an 8-layer stack of MoSe2 in AbA BcB CaC AbA BcB CaC AbA BcB stacking, sites lettered from the bottom, anions in capitals by r2SCAN+rVV10 (remark: not checked against measurements) → mean electrostatic potential at layer 8's atoms minus layer 7's (from the bottom) -55.4 mV, electron transfer upward from layer 7 to layer 8 1.55 ×10¹² cm⁻²
few-layer MoS₂ (8 layers, stacked AbA/BcB/CaC/AbA/BcB/CaC/AbA/BcB), stacking written from the bottom layer up, anion sites capitalized by optB86b-vdW (remark: not checked against measurements) → mean electrostatic potential at layer 8's atoms minus layer 7's (from the bottom) -66.7 mV